an O vacancy in amorphous InGaZnO4 (cooled at 270 K/ps), mean over sites, Fermi level at the conduction band minimum, against ½O2
functional: HSE06 (relaxed in HSE06)
remark: a learned potential made the glass; not checked against measurements; some of its traps are shallow in r2SCAN, and may ionise in a larger cell
formation energy in charge state 0: 3.46 eV

cyclo[C(CHCH3)CCHCHCH] adsorbed on Si-terminated NiSi2(111)
functional: optB88-vdW//rev-vdW-DF2
remark: the same calculation in rev-vdW-DF2 missed its lab check
formation energy (reference species: CH₄(g), H₂(g)): 6.85 eV

atomic Rh adsorbed on Rh(111) precovered with 9.9 AlCl per nm², 1.01 nm² cell
functional: RPBE//rev-vdW-DF2
remark: the same calculation in rev-vdW-DF2 missed its lab check on clean surfaces
E_form relative to bulk Rh: 0.50 eV
weakening of adsorption relative to the clean surface (positive if weaker): -0.87 eV

cyclo[CH(SiCl)CHCHCHCH]/IrSi(011), Si-terminated (axes b < a < c)
functional: rev-vdW-DF2
remark: this method missed its lab check
reaction energy of formation from gaseous HCl, SiH₄, CH₄ and H₂: 2.60 eV

one F atom replacing one O atom in amorphous In-Zn oxide (In:Zn atomic ratio 5:1), at an O site originally bonded to Zn at 2.04 Å, In at 2.27 Å, In at 2.32 Å, In at 2.43 Å, In at 2.53 Å, Fermi level at the conduction band minimum, against ½F2 and ½O2
functional: DD-PBE0
remark: a learned potential made the glass; not checked against measurements; one site in one model
formation energy in charge state +1: -1.48 eV
formation energy in charge state -1: 0.29 eV

interstitial N₂ in an amorphous In–Ga–Zn oxide with atomic ratio In:Ga:Zn = 3:2:1, site: beside a void, form at q = 0: N₂ molecule, metal bonds: none on either N, E_C − E_F = 0 eV, reference: N₂(g)
functional: DD-PBE0
remark: a learned potential made the glass; not checked against measurements; without dispersion; one site in one model
formation energy in charge state 0: 1.37 eV

Al(Me-amd) adsorbed on Ru(0001), Me-amd: N,N'-dimethylacetamidinate
functional: rev-vdW-DF2
remark: this method missed its lab check
ΔE_form (ref. Al(s), CH₄(g), NH₃(g), H₂(g)): 1.48 eV

CH3C(O)CC(CH)O adsorbed on Ir(211)
functional: r²SCAN+rVV10//rev-vdW-DF2
remark: the same calculation in rev-vdW-DF2 missed its lab check
formation energy (gas-phase references: CH₄, H₂O, H₂): 5.01 eV